formula, symmetry, case, method, remark, result
Na2BaV4N8, P4mm, -, r2SCAN, -, density 3.75 g/cm3; energy above the convex hull of competing phases 73 meV/atom; cohesive energy Ec 5.02 eV/atom
"MoS2: monolayer MoS2 with 2 C and 1 O added, and 2 S removed, structure e22684", -, -, our DFT code (PBEsol), -, E_rel (start = 0) 0.03 eV
Cs₂Sn₂O₃, I4̄m2, -, HSE06, -, theoretical band gap 2.21 eV
"InP containing 10^18.4 Mg atoms/cm³, grown at 1000 °C and anion richness 0.6 (0 = anion-poor, 1 = anion-rich)", -, -, VASP (PBEsol with hybrid band edges), -, log10 of the p-type carrier density in 1/cm³ 18.12; acceptor level above the valence band maximum 0.0331 eV; log₁₀(solubility/cm⁻³) 19.61; supersaturation of the dopant -0.270 eV
Pb2OS, C2/m, -, r2SCAN+rVV10, -, "theoretical smallest direct band-gap energy Eg,dir 0.19 eV"
BaAlSiH, P3m1, -, r2SCAN+rVV10, -, density 3.83 g/cm3; energy above the convex hull of competing phases -77 meV/atom; cohesive energy Ec 3.84 eV/atom
"MoSe2: monolayer MoSe2 with 3 H added and 2 Se removed, structure cd0c8e", -, -, our DFT code (PBEsol), -, E_rel (start = 0) -0.06 eV
PbP2O7, P21, -, r2SCAN+rVV10, -, net spin moment 0.00 Bohr magnetons per atom
Y₃InO₆, Pcca, NSP calculation, r2SCAN, -, formation energy from the elements -3.33 eV/atom
DyRu2CP, Cmcm, -, r2SCAN, -, density 9.34 g/cm3; energy above the convex hull of competing phases -48 meV/atom; density of states at the Fermi level 0.30 per eV per atom
L12 Pd₃Pb, -, -, r2SCAN, -, net spin moment 0.00 Bohr magnetons per atom
"ZrO2: monoclinic ZrO2 with 2 O, 1 Si and 1 H added, and 1 Zr removed, in charge state −1, structure e9d1ff", -, -, r2SCAN, -, E_rel (start = 0) 0.03 eV
GaIn3As3P at −1.2% strain, -, -, VASP (mBJ), -, "bimolecular recombination coefficient B 0.417 10⁻¹⁰ cm³/s; log10 of the direct electron Auger coefficient Cn -30.05 cm⁶/s; min(ΔEΓX, ΔEΓL) 0.427 eV"
Ba₂PdH, R3̄m, -, PBEsol, -, theoretical band gap 0.00 eV
NpO₃F, Cm, -, r2SCAN+rVV10, -, formation energy from the elements -2.66 eV/atom
Cs₃I₂Cl, P3̄m1, -, r2SCAN+rVV10, -, formation energy from the elements -1.94 eV/atom
cubic Laves phase SrPd₂ (1 1 1), -, -, r2SCAN, -, workfunction 2.48 eV
K₂GeWO₆, Fm3̄m, -, HSE06, -, "theoretical smallest direct band-gap energy Eg,dir 4.07 eV"
H-Si(O)-O-Si-NH₂ dimer configuration, -, -, "Quantum ESPRESSO (PBE, equivalent core)", -, O 1s XPS peak shift -0.43 eV; ΔEB(Si 2p) of the left atom 1.68 eV
ScNbO₄ (scandium orthoniobate), I4₁md, -, "a learned potential, on slabs that it relaxed and DFT didn't", -, "average surface energy of the equilibrium crystal shape from slabs relaxed with a machine-learned potential rather than DFT 1.17 J/m2; percentage area of the dominant form in the equilibrium habit, from slabs optimised with a machine-learned interatomic potential and not DFT 66 %; flatness of the Wulff construction from slabs optimized with a machine-learned interatomic potential and not with DFT 1; elongation of the Wulff construction from slabs optimized with a machine learning interatomic potential but not with DFT 1.97; ECS sphericity from MLFF-relaxed slabs without DFT relaxation 0.85"
InGa3N4, P63mc, -, r2SCAN, -, atomic volume 12.3 A^3/atom
KRhP, P4/nmm, -, vdW-DF3-opt2, -, net spin moment 0.00 Bohr magnetons per atom
"SiC: 4H-SiC with 4 C and 1 H added, structure 5d3fd5", -, -, our DFT code (PBEsol), -, E_rel (start = 0) -0.33 eV
Ge(111) terminated with 2/3 Cl and 1/3 As under +0.7% strain, -, -, VASP (PBE), counted from the hydrogen-terminated face, surface stress increment 0.757 N/m